Simulation summary

crystal; system; method; remark; Bader charge of O (ground state) [e]; Bader charge of O (with the core hole, counting its charge) [e]; adsorbate's gain of Bader electrons with the core hole (which overstates the charge transfer)
dried a-SiO2 with strained, exposed Si atoms and 1.4 free OH groups per nm²; "O atom (in CO2; bonded to C, and to Si of the surface) of reacted CO2 (inserted into a surface Si-O bond), 0.69 nm⁻² coverage"; r2SCAN on r2SCAN+rVV10 geometries; "one small patch, and a learned potential made the glass; the surface is metastable, as it has a lower form; other products may be lower"; -1.38; -0.77; 0.29